First-principles data

Formula  Symmetry  Functional  Magnetic moment [μB/atom]
Ni$_{2}$O$_{3}$  C2/m  r²SCAN+U  0.4